- In1 Rh2 Ti1 [Fm-3m]: DFT (r2SCAN) average Bader volume per Rh atom 18.7 Å^3, average Bader volume per Ti atom 9.7 Å^3, average Bader volume per In atom 14.9 Å^3
- Ba1 Pd9 Sc2 [R-3m]: DFT (r2SCAN) average Bader volume per Ba atom 22.6 Å^3, average Bader volume per Sc atom 12.0 Å^3, average Bader volume per Pd atom 19.0 Å^3
- Ca3Ni8Pd [R-3m]: DFT (r2SCAN) average Bader volume per Ca atom 12.5 Å^3, average Bader volume per Ni atom 14.7 Å^3, average Bader volume per Pd atom 21.3 Å^3
- CaAuSb [P63mc]: DFT (r2SCAN) average Bader volume per Ca atom 14.4 Å^3, average Bader volume per Au atom 29.0 Å^3, average Bader volume per Sb atom 31.9 Å^3
- Pt7 Sn3 [C2/m]: DFT (r2SCAN) average Bader volume per Pt atom 18.1 Å^3, average Bader volume per Sn atom 14.2 Å^3
- KSrPSe4 [P21/m]: r²SCAN+rVV10 average Bader volume per K atom 22.2 Å^3, average Bader volume per Sr atom 19.5 Å^3, average Bader volume per P atom 14.5 Å^3, average Bader volume per Se atom 36.9 Å^3
- Au4 Ca2 Pd3 [Fmmm]: DFT (r2SCAN) average Bader volume per Ca atom 12.9 Å^3, average Bader volume per Pd atom 18.2 Å^3, average Bader volume per Au atom 22.4 Å^3
- Co3 Ni1 Sb12 [R-3]: DFT (r2SCAN) average Bader volume per Co atom 13.7 Å^3, average Bader volume per Ni atom 14.1 Å^3, average Bader volume per Sb atom 26.6 Å^3
- Co1 Fe1 Ir1 [I4mm]: DFT (r2SCAN) average Bader volume per Fe atom 9.9 Å^3, average Bader volume per Co atom 10.7 Å^3, average Bader volume per Ir atom 17.3 Å^3
- C12H12AgK5N2O22S4 [P-1]: r²SCAN+rVV10 average Bader volume per S atom 5.0 Å^3
- H1 Na1 O7 P2 Zn1 [P-1]: DFT (r2SCAN) average Bader volume per Na atom 8.9 Å^3, average Bader volume per Zn atom 8.9 Å^3, average Bader volume per H atom 1.1 Å^3, average Bader volume per P atom 2.8 Å^3, average Bader volume per O atom 14.9 Å^3
- Zr6TiZn5 [Cmmm]: DFT (r2SCAN) average Bader volume per Zr atom 17.7 Å^3, average Bader volume per Ti atom 16.4 Å^3, average Bader volume per Zn atom 20.6 Å^3
- In1 Pd7 Sn2 [I4/mmm]: DFT (r2SCAN) average Bader volume per Pd atom 18.5 Å^3, average Bader volume per In atom 14.8 Å^3, average Bader volume per Sn atom 17.2 Å^3
- Sr2Pb2EuCu3O8 [P4/mmm]: r²SCAN+U average Bader volume per Sr atom 16.4 Å^3, average Bader volume per Pb atom 22.3 Å^3, average Bader volume per Eu atom 14.1 Å^3, average Bader volume per Cu atom 11.5 Å^3, average Bader volume per O atom 13.2 Å^3
- Ga9 Sr3 Zn2 [Immm]: DFT (r2SCAN) average Bader volume per Sr atom 18.5 Å^3, average Bader volume per Zn atom 18.8 Å^3, average Bader volume per Ga atom 21.8 Å^3
- ScPTe [Pmmn]: r²SCAN+rVV10 average Bader volume per Sc atom 10.9 Å^3, average Bader volume per P atom 19.4 Å^3, average Bader volume per Te atom 37.3 Å^3
- Br1 Cl2 Y1 [C2/m]: r²SCAN+rVV10 average Bader volume per Y atom 14.1 Å^3, average Bader volume per Br atom 41.1 Å^3, average Bader volume per Cl atom 34.0 Å^3
- Ga7 Mg2 Zn2 [C2/m]: DFT (r2SCAN) average Bader volume per Mg atom 6.8 Å^3, average Bader volume per Zn atom 21.5 Å^3, average Bader volume per Ga atom 20.4 Å^3
- O6 P2 Sr1 [P-1]: DFT (r2SCAN) average Bader volume per Sr atom 18.3 Å^3, average Bader volume per P atom 2.9 Å^3, average Bader volume per O atom 17.0 Å^3
- Au4 In1 Y2 Zn3 [P-4m2]: DFT (r2SCAN) average Bader volume per Y atom 16.7 Å^3, average Bader volume per Au atom 25.5 Å^3, average Bader volume per Zn atom 15.0 Å^3, average Bader volume per In atom 20.0 Å^3
- H4 La2 Se1 [R-3m]: DFT (r2SCAN) average Bader volume per La atom 20.4 Å^3, average Bader volume per H atom 9.2 Å^3, average Bader volume per Se atom 30.3 Å^3
- Ca2 K1 Np1 O6 [R3]: DFT (r2SCAN) average Bader volume per K atom 18.7 Å^3, average Bader volume per Ca atom 12.5 Å^3, average Bader volume per Np atom 13.6 Å^3, average Bader volume per O atom 16.8 Å^3
- La2GeS5 [P21/c]: r²SCAN+rVV10 average Bader volume per La atom 21.3 Å^3, average Bader volume per Ge atom 13.1 Å^3, average Bader volume per S atom 29.8 Å^3
- Ag1 Cl6 Ta1 [R-3]: r²SCAN+rVV10 average Bader volume per Ag atom 18.8 Å^3, average Bader volume per Ta atom 10.8 Å^3, average Bader volume per Cl atom 27.1 Å^3